Calculated properties

| compound | space group | system | method | remark | result | observed |
|---|---|---|---|---|---|---|
| AlGaS2Se | Cc | - | r2SCAN | - | calculated band gap 2.97 eV | - |
| Zn2CrAl3O8 | R-3m | neutral zinc-on-aluminum antisite, 28-atom cell | SCAN+rVV10 | - | net spin moment of the cell 5 μB; largest spin moment on one atom 2.562 μB | - |
| cinnabar-type HgSe | P3221 | Ni substituting for Hg, 1 in 12 | r2SCAN+rVV10 | - | calculated widest gap near the Fermi level 0.220 eV; calculated gap between filled and empty levels 0.220 eV | undoped HgSe (F-43m): band gap = 0.0 eV (zero-gap material) |
| CaBiBS4 | P-1 | neutral calcium interstitial, 28-atom cell | rVV10 | - | calculated widest gap near the Fermi level 1.071 eV; calculated gap between filled and empty levels 1.071 eV | - |
| Sr2PtNiO6 | R-3 | La substituting for Sr, 1 in 6 | r2SCAN | doubtful: the cell isn't fully relaxed | substitution energy -3.70 eV | - |
| Nb5CrMn4 | P4/mmm | (101) surface plane, 11.9 Å film | PBEsol | - | work function 4.05 eV | - |
| Mg2Pb2SnS5 | R-3m | (11-20) surface plane, 7.9 Å film | MACE-MPA-0 (machine-learned potential) | - | surface energy 0.18 J/m² | - |
| Mo2V2S5Se3 | Pm | - | r2SCAN+D3(BJ) | - | density of states within about 0.4 eV of the Fermi level 0.496 states/eV per atom | - |
| Y4TaN5 | I4 | (110) surface plane, 10.5 Å film | HSE06 | doubtful: it includes the strain energy of another functional's geometry | surface energy 1.83 J/m² | - |
| MoNiCu2 | P4mm | - | r2SCAN+rVV10 | - | formation energy 0.08 eV per atom | - |
| HfNi15Mn16 | Fm-3m | - | r2SCAN | - | lattice constant a 11.76 Å | - |
| MoTlOI4 | C2 | - | HSE06 | not the ground state | largest spin moment on one atom 0.499 μB | - |
| MgPb2SSe2 | P3m1 | neutral magnesium vacancy, 24-atom cell, from the pure elements | PBEsol | - | formation energy 3.50 eV | - |
| SrCdSbBr | R-3m | selenium-for-antimony substitution, 1 in 8 | HSE06+D3(BJ) | doubtful | calculated widest gap near the Fermi level 0.638 eV; net spin moment of the cell 0.000 μB; largest spin moment on one atom 0.000 μB | - |
| GaAl6BN8 | F-43m | neutral gallium interstitial, 32-atom cell | r2SCAN | - | largest shift of a host atom 1.371 Å | - |
| BiGaO3 | Pcca | (001) surface, 9.9 Å film | r2SCAN+SOC | - | electron affinity 2.84 eV | - |
| Y2PdGe2 | P4/mbm | - | r2SCAN+SOC | - | volume 20.6 Å³ per atom | - |
| full-Heusler ScNi2In | - | - | LDA | - | density of states within about 0.4 eV of the Fermi level 0.680 states/eV per atom | - |
| YCuO3 | Pnma | (100) surface, 6.2 Å film | PBEsol+U | - | calculated smallest direct gap 0.379 eV | - |
| Y6Ge2Se3S | P-1 | - | r2SCAN-L | - | density of states within about 0.4 eV of the Fermi level 0.293 states/eV per atom | - |
| IrIn | C2/m | (100) surface plane, 12.0 Å film | LDA | doubtful: the cells may differ in a second way, such as a distortion that only some of them made, so their differences needn't come from the stated change | density of states within about 0.2 eV of the Fermi level 0.637 states/eV per atom | - |
| Fe4Ni | R-3m | - | PBEsol | doubtful | net magnetic moment 0.44 μB per atom | Fe0.8Ni0.2 (alloy): saturation moment per atom = 2.22 μB |
| Co2Ni3As2 | - | (010) film, about 11 Å thick (on the ordered crystal's own axes), with Ru for the outermost Co | LDA | - | work function 4.52 eV | - |
| Zr6GaSb2 | P-62m | - | PBEsol | - | bulk modulus 122 GPa | - |
| Na10AsPO8Te2 | P-4m2 | - | HSE06 | - | mean electron effective mass 0.36 electron masses | - |
| NaP4N7 | C2/c | Sb substituting for P (site 1 of 2), 1 in 16 | PBEsol | doubtful: the cell isn't fully relaxed | calculated widest gap near the Fermi level 2.825 eV; calculated gap between filled and empty levels 2.825 eV | - |
| Ni | Fm-3m | Sn substituting for Ni, 1 in 27 | HISS | doubtful: the cell isn't fully relaxed | density of states within about 0.4 eV of the Fermi level 0.318 states/eV per atom; spin polarisation near the Fermi level -26.23 %; net spin moment of the cell 22.72 μB; largest spin moment on one atom 1.149 μB | - |
| Ga4P3Sb | Cm | (010) surface plane, 7.9 Å film | HISS+SOC | doubtful: it includes the strain energy of another functional's geometry | surface energy 0.75 J/m² | - |
| BaMgO2 | P4/nmm | (100) surface plane, 5.9 Å film | r2SCAN+D4 | - | surface energy 1.13 J/m² | - |
| RbScCr2O8 | C2/m | - | evGW@r2SCAN | - | calculated widest gap near the Fermi level 5.943 eV; calculated gap between filled and empty levels 5.943 eV | - |
| Mo4Cr3 | Cmmm | tungsten-for-molybdenum substitution (14-fold site), 1 in 16 | r2SCAN | - | lattice constant a 4.802 Å; lattice constant b 8.313 Å; lattice constant c 4.910 Å; mean distance from the doped site to its 14 nearest neighbours 2.805 Å; change in volume per atom 0.118 % | - |
| In2SnGeTe4 | P2/m | Bi substituting for Te (next to 2 Ge, 3 In and 1 Sn), 12.5% Bi | rev-vdW-DF2 | - | density of states within about 0.4 eV of the Fermi level 0.459 states/eV per atom | - |